DFT results

ScF3(100) at its sixfold site, ligand transfer F* + AlCl(CH3)2 → Cl* + AlF(CH3)2, which hands Cl to a top Sc atom (originally bonded to 6 F), 1.62 nm² cell by r2SCAN+rVV10 -> length of the newly formed Cl-Sc bond in the product 2.51 angstrom